DFT results

Compound, Case, Functional, Remark, log10(k_des/s⁻¹) for molecular desorption at 150 °C
α-cristobalite SiO2(101) with 4.9 OCH3 per nm², "butanethiol adsorbed, 1.63 nm² cell", transition-state theory on HSE06-D3(BJ)//r²SCAN+rVV10, not checked against measurements, 12.3
pristine Ru(0001), "bis(ethylcyclopentadienyl)ruthenium adsorbed on a full inhibitor layer of diethyl disulfide (bound by Et2S2 → 2 C2H5S*; 2.5 per nm²), surface cell area 1.57 nm²", transition-state theory on r²SCAN+rVV10, not checked against measurements; with estimated vibrations, 12.3